Computed values

At the r²SCAN+rVV10 level, the removal of one surface atom as SiO(g) on 4H-SiC(11-20), clean before adsorbing 3.7 O nm⁻² (1.07 nm² slab cell) (remark: not checked against measurements; a lower structure may exist; a rebuilt layer, which a real surface needn't reach; an upper bound) shows an energy required for removal at the least strongly held site found, any ligands being taken from the surface of 6.57 eV.
According to r²SCAN+rVV10, the removal of one surface atom as GeO(g) on Ge(111), with one Cl on each top Ge atom, after adsorbing 2.4 O per nm² (1.25 nm² cell) (remark: not checked against measurements; a rebuilt layer, which a real surface needn't reach; an upper bound) has an energy required for removal at the least strongly held site found, any ligands being taken from the surface of 2.58 eV.